## InGaZnO4 (R3m) with Ce on 11.1% of the Zn sites (1.4×10²¹ cm⁻³), crystal with Ga and Zn in separate layers, periodic array of neutral dopants, at the undoped r2SCAN lattice, no spin-orbit coupling
r²SCAN results
remark: not checked against measurements
rigid-band Fermi level above the CBM of the pristine host at the same electron density: 1.338 eV
electronic density of states at E_F from the undoped band structure, rigidly filled with the same number of conduction electrons: 2.1e+21 per eV per cm³

## Cl_O-doped MgZnO2 (Pmc21) at 6.25% site fraction, 2.6×10²¹ Cl/cm³, ordered alloy, periodic array of neutral dopants, site beside 2 Mg and 2 Zn, at the undoped r2SCAN lattice, site symmetry m, no spin-orbit coupling
LAK on r2SCAN geometries results
remark: not checked against measurements; another form is close in energy, and other methods may prefer it
rigid-band Fermi level above the CBM of the pristine host at the same electron density: 1.553 eV
electronic density of states at E_F from the undoped band structure, rigidly filled with the same number of conduction electrons: 3.4e+21 per eV per cm³

## Zn2SnO4 (P4122) with 6.25% W substitution for Zn (1.5×10²¹ cm⁻³), ordered neutral dopants, site CN = 6 (O neighbors), undoped-host lattice (r2SCAN), site sym. 2, w/o SOC
TASK on r2SCAN geometries results
remark: not checked against measurements
rigid-band Fermi level above the CBM of the pristine host at the same electron density: 1.286 eV
electronic density of states at E_F from the undoped band structure, rigidly filled with the same number of conduction electrons: 2.3e+21 per eV per cm³

## F-43m BAs with [C_B] = 2.3×10²¹ cm⁻³ (6.25% of B sites), neutral dopants in a periodic supercell, undoped r2SCAN lattice parameters, without SOC
TASK on r2SCAN geometries results
remark: not checked against measurements; the band is ill-defined at some k-points; the Fermi level is uncertain
electron Fermi energy referenced to the conduction band edge: 0.423 eV

## InN (P63mc) with Se on 6.25% of the N sites (2.0×10²¹ cm⁻³), periodic array of neutral dopants, at the undoped r2SCAN lattice, no spin-orbit coupling
HSE06 on r2SCAN geometries results
remark: not checked against measurements
E_F relative to the CB edge (undoped host, equal number of excess electrons, jellium countercharge): 2.175 eV

## Sb-site-doped InSb (F-43m) with 4.5×10²⁰ Te atoms per cm³ (3.12% of that sublattice), regular array of uncharged dopant atoms, r2SCAN+rVV10-optimized cell of the undoped host, spin-orbit effects omitted
r²SCAN results
remark: not checked against measurements; the sampled k-points may miss some valleys
electron Fermi energy referenced to the conduction band edge: 0.946 eV

## B-site-doped BAs (F-43m) with 5.7×10²⁰ Ge atoms per cm³ (1.56% of that sublattice), neutral dopants in a periodic supercell, undoped r2SCAN lattice parameters, without SOC
r²SCAN results
remark: not checked against measurements
electron Fermi energy referenced to the conduction band edge: 0.168 eV

## B-site-doped BP (F-43m) with 6.7×10²⁰ Ge atoms per cm³ (1.56% of that sublattice), neutral dopants in a periodic supercell, undoped r2SCAN lattice parameters, without SOC
TASK on r2SCAN geometries results
remark: not checked against measurements
electron Fermi energy referenced to the conduction band edge: 0.178 eV

## Zn2SnO4 (P4122) containing 7.7×10²⁰ cm⁻³ substitutional Hf on Zn sites (3.12% site fraction), neutral impurity under periodic boundary conditions, site surrounded by 6 O, cell held at the undoped r2SCAN lattice, without spin-orbit coupling
LAK on r2SCAN geometries results
remark: not checked against measurements
electron Fermi energy referenced to the conduction band edge: 1.347 eV

## 2H-CdS (P6₃mc) with Ga substituting for 2.78% of the Cd, 5.5×10²⁰ cm⁻³, regular array of uncharged dopant atoms, r2SCAN+rVV10-optimized cell of the undoped host, spin-orbit effects omitted
r²SCAN results
remark: not checked against measurements
E_F relative to the CB edge (undoped host, equal number of excess electrons, jellium countercharge): 0.950 eV

## ZnO (P63mc) with P on 2.78% of the Zn sites (1.2×10²¹ cm⁻³), periodic array of neutral dopants, at the undoped r2SCAN lattice, site symmetry m, no spin-orbit coupling
TASK on r2SCAN geometries results
remark: not checked against measurements; another form is close in energy, and other methods may prefer it
E_F relative to the CB edge (undoped host, equal number of excess electrons, jellium countercharge): 1.150 eV

## 2H-CdSe (P6₃mc) with In substituting for 2.78% of the Cd, 4.9×10²⁰ cm⁻³, regular array of uncharged dopant atoms, r2SCAN+rVV10-optimized cell of the undoped host, spin-orbit effects omitted
LAK on r2SCAN geometries results
remark: not checked against measurements
electron Fermi energy referenced to the conduction band edge: 0.965 eV

## Sb-site-doped AlSb (F-43m) with 5.4×10²⁰ Te atoms per cm³ (3.12% of that sublattice), regular array of uncharged dopant atoms, r2SCAN+rVV10-optimized cell of the undoped host, spin-orbit effects omitted
r²SCAN results
remark: not checked against measurements
rigid-band Fermi level above the CBM of the pristine host at the same electron density: 0.180 eV
electronic density of states at E_F from the undoped band structure, rigidly filled with the same number of conduction electrons: 4.7e+21 per eV per cm³

## P-4m2 phase of InAlP2 in which silicon substitutes for 12.5% of the indium atoms (1.4×10²¹ dopants per cm³), long-range-ordered alloy, regularly spaced neutral dopants, constrained to the pristine r2SCAN cell, no SO coupling
HSE06 on r2SCAN geometries results
remark: not checked against measurements; the sampled k-points may miss some valleys
E_F relative to the CB edge (undoped host, equal number of excess electrons, jellium countercharge): 0.437 eV

## Zn2SnO4 (P4122) with 6.25% Hf substitution for Zn (1.5×10²¹ cm⁻³), ordered neutral dopants, site CN = 6 (O neighbors), undoped-host lattice (r2SCAN), site sym. 2, w/o SOC
LAK on r2SCAN geometries results
remark: not checked against measurements; another form is close in energy, and other methods may prefer it
rigid-band Fermi level above the CBM of the pristine host at the same electron density: 1.902 eV
electronic density of states at E_F from the undoped band structure, rigidly filled with the same number of conduction electrons: 3.5e+21 per eV per cm³

## As-site-doped AlAs (F-43m) with 3.4×10²⁰ Se atoms per cm³ (1.56% of that sublattice), neutral dopants in a periodic supercell, undoped r2SCAN lattice parameters, without SOC
TASK on r2SCAN geometries results
remark: not checked against measurements
rigid-band Fermi level above the CBM of the pristine host at the same electron density: 0.231 eV
electronic density of states at E_F from the undoped band structure, rigidly filled with the same number of conduction electrons: 2.4e+21 per eV per cm³

## wurtzite CdSe (P63mc) with Ga on 6.25% of the Cd sites (1.1×10²¹ cm⁻³), periodic array of neutral dopants, at the undoped r2SCAN+rVV10 lattice, no spin-orbit coupling
LAK on r2SCAN geometries results
remark: not checked against measurements; the Fermi level is uncertain
electron Fermi energy referenced to the conduction band edge: 1.311 eV

## InSb (F-43m) with Sn on 3.12% of the In sites (4.5×10²⁰ cm⁻³), periodic array of neutral dopants, at the undoped r2SCAN+rVV10 lattice, no spin-orbit coupling
HSE06 on r2SCAN geometries results
remark: not checked against measurements; the Fermi level is uncertain; the sampled k-points may miss some valleys
electron Fermi energy referenced to the conduction band edge: 1.007 eV

## AlP (F-43m) with Se on 6.25% of the P sites (1.5×10²¹ cm⁻³), periodic array of neutral dopants, at the undoped r2SCAN lattice, no spin-orbit coupling
r²SCAN results
remark: not checked against measurements
rigid-band Fermi level above the CBM of the pristine host at the same electron density: 0.517 eV
electronic density of states at E_F from the undoped band structure, rigidly filled with the same number of conduction electrons: 5.4e+21 per eV per cm³

## InGaZnO4 (R3m) with F on 1% of the O sites (4.9×10²⁰ cm⁻³), crystal with Ga and Zn in separate layers, periodic array of neutral dopants, site beside 1 Ga and 3 Zn, at the undoped r2SCAN lattice, site symmetry 3m, no spin-orbit coupling
LAK on r2SCAN geometries results
remark: not checked against measurements; another form is close in energy, and other methods may prefer it
rigid-band Fermi level above the CBM of the pristine host at the same electron density: 0.762 eV
electronic density of states at E_F from the undoped band structure, rigidly filled with the same number of conduction electrons: 1.2e+21 per eV per cm³

## lutetium-doped P6₃mc ZnO with 1.39% substitution on the zinc sublattice (5.9×10²⁰ dopant atoms/cm³), neutral dopants in a periodic supercell, undoped r2SCAN lattice parameters, without SOC
r²SCAN results
remark: not checked against measurements
electron Fermi energy referenced to the conduction band edge: 0.860 eV

## Zn2SnO4 (P4122) with In on 12.5% of the Zn sites (3.1×10²¹ cm⁻³), periodic array of neutral dopants, site beside 4 O, at the undoped r2SCAN lattice, site symmetry 2, no spin-orbit coupling
HSE06 on r2SCAN geometries results
remark: not checked against measurements; another form is close in energy, and other methods may prefer it; the Fermi level is uncertain
electron Fermi energy referenced to the conduction band edge: 2.019 eV

## wz-CdSe (P6_3mc) with Al substituting on 6.25% of the Cd sites, 1.1×10²¹ cm⁻³, regular array of uncharged dopant atoms, r2SCAN+rVV10-optimized cell of the undoped host, spin-orbit effects omitted
LAK on r2SCAN geometries results
remark: not checked against measurements; the Fermi level is uncertain
electron Fermi energy referenced to the conduction band edge: 1.396 eV

## substitutionally In-doped MgZnO2 (Pmc21), In_Zn on 3.12% of the Zn sites, 6.6×10²⁰ cm⁻³, long-range-ordered alloy, regularly spaced neutral dopants, constrained to the pristine r2SCAN cell, no SO coupling
r²SCAN results
remark: not checked against measurements
rigid-band Fermi level above the CBM of the pristine host at the same electron density: 0.752 eV
electronic density of states at E_F from the undoped band structure, rigidly filled with the same number of conduction electrons: 1.6e+21 per eV per cm³

## F-43m AlSb with [Se_Sb] = 1.1×10²¹ cm⁻³ (6.25% of Sb sites), regular array of uncharged dopant atoms, r2SCAN+rVV10-optimized cell of the undoped host, spin-orbit effects omitted
LAK on r2SCAN geometries results
remark: not checked against measurements; the sampled k-points may miss some valleys
electron Fermi energy referenced to the conduction band edge: 0.214 eV

## Se-site-doped ZnSe (F-43m) with 6.9×10²⁰ Br atoms per cm³ (3.12% of that sublattice), neutral dopants in a periodic supercell, undoped r2SCAN lattice parameters, without SOC
TASK on r2SCAN geometries results
remark: not checked against measurements
rigid-band Fermi level above the CBM of the pristine host at the same electron density: 1.035 eV
electronic density of states at E_F from the undoped band structure, rigidly filled with the same number of conduction electrons: 2.1e+21 per eV per cm³

## Cl-substituted α-Ga2O3 (R-3c) ([Cl] = 2.6×10²¹ cm⁻³, 4.17% of O sites), neutral dopants in a periodic supercell, undoped r2SCAN lattice parameters, without SOC
LAK on r2SCAN geometries results
remark: not checked against measurements
electron Fermi energy referenced to the conduction band edge: 1.738 eV

## Se-site-doped ZnSe (F-43m) with 6.9×10²⁰ I atoms per cm³ (3.12% of that sublattice), neutral dopants in a periodic supercell, undoped r2SCAN lattice parameters, without SOC
TASK on r2SCAN geometries results
remark: not checked against measurements
rigid-band Fermi level above the CBM of the pristine host at the same electron density: 1.035 eV
electronic density of states at E_F from the undoped band structure, rigidly filled with the same number of conduction electrons: 2.1e+21 per eV per cm³

## substitutionally Ga-doped MgZnO2 (Pmc21), Ga_Zn on 3.12% of the Zn sites, 6.6×10²⁰ cm⁻³, long-range-ordered alloy, regularly spaced neutral dopants, constrained to the pristine r2SCAN cell, no SO coupling
LAK on r2SCAN geometries results
remark: not checked against measurements
electron Fermi energy referenced to the conduction band edge: 0.737 eV

## F-43m GaP with [Sn_Ga] = 1.5×10²¹ cm⁻³ (6.25% of Ga sites), neutral dopants in a periodic supercell, undoped r2SCAN lattice parameters, without SOC
r²SCAN results
remark: not checked against measurements
rigid-band Fermi level above the CBM of the pristine host at the same electron density: 0.309 eV
electronic density of states at E_F from the undoped band structure, rigidly filled with the same number of conduction electrons: 9.7e+21 per eV per cm³

## CdTe (F-43m) with Br on 1.56% of the Te sites (2.3×10²⁰ cm⁻³), periodic array of neutral dopants, at the undoped r2SCAN+rVV10 lattice, no spin-orbit coupling
r²SCAN results
remark: not checked against measurements
rigid-band Fermi level above the CBM of the pristine host at the same electron density: 0.777 eV
electronic density of states at E_F from the undoped band structure, rigidly filled with the same number of conduction electrons: 7.1e+20 per eV per cm³

## P42/mnm SnO2 with [I_O] = 1.1×10²¹ cm⁻³ (2.08% of O sites), neutral-dopant supercell, cell held at the pristine r2SCAN lattice, mirror-only site symmetry, spin-orbit coupling omitted
TASK on r2SCAN geometries results
remark: not checked against measurements; another form is close in energy, and other methods may prefer it; the Fermi level is uncertain
electron Fermi energy referenced to the conduction band edge: 1.218 eV